Computed values

| compound | space group | case | functional | remark | result | measured |
|---|---|---|---|---|---|---|
| O vacancy in the vicinity of the a-HfO2/a-La2O3 interface | - | z = 4.9 Å into a-La2O3 (z = 0 at interface 1), bonding neighbors: 4 La | HSE06 | one site in one model; this method missed its lab check | spacing of the (q/q−1) and (q+1/q) charge transition levels, U_eff = ε(q/q−1) − ε(q+1/q), at q = -1 0.19 eV | - |
| rutile SnO2 | - | aluminum-indium pair (AlSn–InSn), most stable geometry for each charge state | HSE06 | the pair may not be bound; the supercell may bias an open shell's anisotropy; not checked against measurements | (-1/-2) charge transition level above the VBM at -1.5% hydrostatic volume change 1.424 eV; (-1/-2) charge transition level above the VBM at +1.5% hydrostatic volume change 1.411 eV; Fermi level above E_V at which the stable charge state changes between -1 and -2, with -2% biaxial strain in the (001) plane 1.428 eV; Fermi level above E_V at which the stable charge state changes between -1 and -2, with +2% biaxial strain in the (001) plane 1.402 eV; (-1/-2) charge transition level above the VBM at -1% strain under uniaxial stress along [100] 1.422 eV; (-1/-2) charge transition level above the VBM at +1% strain under uniaxial stress along [100] 1.420 eV | - |
| Co (30-31) | P63/mmc, #194 | vicinal, unreconstructed, terrace plane: (10-10), terrace termination: short d_12, edge termination: 2nd lowest PBEsol energy, min. CN: 6 (Co) | PBEsol | not checked against measurements | surface energy σ 3.0 J/m² | Co (Fm-3m): mean surface energy 1.95 J/m² (solid-vapour, near melting point) |
| clean monoclinic HfO2(001) slab | - | Cl atom (bonded to Al) of intact adsorbed AlCl3, adsorption density 0.95 nm⁻² | PBEsol ΔSCF on r2SCAN+rVV10 geometries | its lab check passed, but had no case like this; the surface is metastable, as it has a lower form; at best metastable, as a reacted form is lower | Cl 2p3/2 binding energy (referenced to the vacuum level of the adsorbate-free surface, calibrated to one measured line) 203.58 eV | - |
| Si | Fd-3m, #227 | Lomer edge dislocation with an V interstitial, Burgers vector 1/2⟨110⟩, line along ⟨110⟩, glide plane (001), core structure: 5/7 ring, one defect per 15.4 Å of line | r2SCAN | the crystal between the cell's cores is strongly sheared | V nearest-neighbour distance at the dislocation core (q = 0) 2.51 angstrom; Löwdin Q(V), core site, charge state 0 0.65 e; m_Hirshfeld(V) at the dislocation core, q = 0 2.42 μ_B; distance of the lowest-energy site from the dislocation core centre, charge state 0 1.9 angstrom; excess Voronoi volume, in the undecorated dislocation core, of the lowest-energy site for defect charge 0 12.8 % | - |
| Cu(CH3NC(CH3)NCH2)* → Cu* + CH3NC(CH3)NCH2* at the Al/Cu-terminated η2-CuAl(001) surface, with axes labelled so that b < c < a | - | - | harmonic transition-state theory on RPBE//rev-vdW-DF2 | - | log10 of the rate constant of the forward reaction in s⁻¹ at 200 °C 7.6; log10 of the rate constant of the forward reaction in s⁻¹ at 300 °C 8.5; log10 of the rate constant of the forward reaction in s⁻¹ at 400 °C 9.2; log10(k_rev/s⁻¹) at 300 °C, per site at unit coverages 5.2 | - |
| O-decorated regular Ge-Ge bond near the Ge(001)/nitrided GeO2 interface | - | distance from interface 2 into the Ge: 1.1 Å | HSE06 | one site in one model; shallow levels aren't counted; the defect moves or rebonds away from this site | stable defect charge state q from VBM to CBM of Ge 0.00 e | - |
| Br/Ge(100)-(2×1) with Br-Ge-Ge-Br dimers | - | etch step (*Ge)2GeBr2 + HBr(g) → (*Ge)GeBr3 + *GeH (HBr breaking the Ge-Ge back bond; once the site has reacted with 1 HBr), simulation cell of 1.28 nm² | RPBE//r2SCAN+rVV10 | not checked against measurements; includes the strain of a crowded layer | adsorption energy E_ads before reaction (negative = exothermic) 0.06 eV; product energy relative to the separated reactants 0.71 eV | - |
| amorphous In-Ga-Zn oxide (In:Ga:Zn = 3:1:1) | - | O atom (bonded to 2 In and 1 Zn; 3.30 Å from the defect) at interstitial H (charge -1; as H on metal; nearest metals In at 1.8 Å, In at 1.9 Å, In at 3.1 Å, In at 3.3 Å and Ga at 3.4 Å) | HSE06 on r2SCAN geometries | such values missed their lab check; a learned potential made the glass; usually not the lowest form at this charge | nuclear quadrupole coupling constant C_Q of ¹⁷O 3.52 MHz | - |
| zinc-blende ZnS | - | carbon-for-zinc substitution (CZn), μ_i = μ_i(pure element) for every species | HSE06 | not checked against measurements | formation energy ΔE_f with the Fermi level at the center of the bandgap 6.68 eV; ground-state defect charge for E_F − E_V = E_g/2 1 e; E_form at the VBM (q = +2) 4.30 eV; E_form at the VBM (q = +1) 4.99 eV; E_form at the VBM (q = 0) 7.09 eV; E_form at the VBM (q = -1) 9.36 eV | - |
| bixbyite In2O3 | - | magnesium-vacancy pair (MgIn–VIn), most stable geometry for each charge state | HSE06 | the supercell may bias an open shell's anisotropy; not checked against measurements | ΔE_f (q = 0) at a hydrostatic volume change ΔV/V_0 = -1.5% 1 meV; ΔE_f (q = 0) at a hydrostatic volume change ΔV/V_0 = +1.5% -26 meV; strain-induced change in formation energy of the defect in charge state 0, most favourable orientation, (001) biaxial strain of -2% -158 meV; strain-induced change in formation energy of the defect in charge state 0, most favourable orientation, (001) biaxial strain of +2% -147 meV; formation energy at -1% strain under [110] uniaxial stress relative to the unstrained crystal, charge state 0, energetically most favourable orientation -28 meV; formation energy at +1% strain under [110] uniaxial stress relative to the unstrained crystal, charge state 0, energetically most favourable orientation -55 meV | - |
| adsorbate-free GaAs(111)A in its (2×2) phase | - | reaction Ga(C2H5)3(g) → Ga(C2H5)2* + C2H5* (dissociative adsorption; Ga(C2H5)2 goes to the As atom and C2H5 to the Ga atom) at two bonded surface atoms (bare Ga and bare As), A = 1.66 nm² per surface cell | r2SCAN+rVV10 | - | d_Ga-As (new bond, final state) 2.51 angstrom; d_C-Ga (new bond, final state) 1.99 angstrom | - |
| W(110)/w-Al0.67Sc0.33N(0001)/W(110) capacitor in short circuit | - | 8 cation planes thick, ordered alloy with zigzag chains of the rarer cation, bcc W strained to fit the film, abrupt single-domain model, with 2/3 N added for each outermost cation at its top interface, polarized toward the top interface | RPBE on r2SCAN+rVV10 geometries | not checked against measurements; includes any change in the interface's reconstruction | nitridation energy of the stoichiometric interface (relative to N2 at 0 K, uncorrected) -1.48 eV per N added | - |
| the aqueous cleavage of the Si-O bond of Si(OSiH3)2(O⁻)-OSiH3 (a cluster model of SiO2 in an alkali) by water | - | 3 further explicit waters, in pure water, associative path | LC-ωPBE-D3(BJ)/SMD//B3LYP-D4 | this method missed its lab check | Gibbs free energy barrier at 25 °C (largest rise from the reactants or any preceding minimum) 74.7 kJ mol⁻¹; log10 of the pseudo-first-order Eyring rate constant per bond in s⁻¹ at 25 °C in pure water -0.3 | - |
| interstitial O atom in the vicinity of the a-HfO2/a-InGaZn4O7 interface | - | 0.5 Å inside a-InGaZn4O7 from interface 1, coordinated by 2 O (q = +2) or by 2 Hf and 1 Zn (q = -2) | HSE06 | one site in one model; a metastable level; its depth differs with its charge; this method missed its lab check | thermodynamic transition level ε(+2/+1) relative to the valence band maximum of amorphous InGaZn4O7 1.63 eV; trap depth below the conduction band of amorphous InGaZn4O7, +2/+1 transition 0.84 eV; thermodynamic transition level ε(+2/+1) relative to the valence band maximum of amorphous HfO2 1.37 eV; trap depth below the conduction band of amorphous HfO2, +2/+1 transition 4.18 eV | - |
| bilayer of a-HfO2 on top of a-SiO2 | - | Hf atom (bonded to 5 O at 1.93 to 2.19 Å and 1 H at 2.32 Å; bonded to the added H; 1.4 Å into the amorphous HfO2 from the interface) at an O vacancy with added H (charge +1; at the interface) in a stack | PBEsol ΔSCF on HSE06 geometries | atoms' shifts narrowly missed their lab check; one small model of the interface; the frozen core made Hf's shifts 21% too large in test molecules | defect-induced shift in the Hf 4f binding energy of the same atom 0.42 eV; Hf 4f binding-energy shift excluding final-state screening, vs. the same atom with no defect 0.45 eV; contribution of final-state screening to the hafnium 4f XPS shift compared with the same atom without the defect -0.03 eV | - |